Computed values

HISS run on Sr₂CaSnTe₃Se in Pm (remark: doubtful: it includes the strain energy of another functional's geometry) finished: ΔE_mix vs. P2/m Sr₂CaSnTe₄ and P2/m Sr₂CaSnSe₄ = 11.02 meV atom⁻¹